r2SCAN gives BiLiS2 (#227) a formation energy from the elements of -0.85 eV/atom.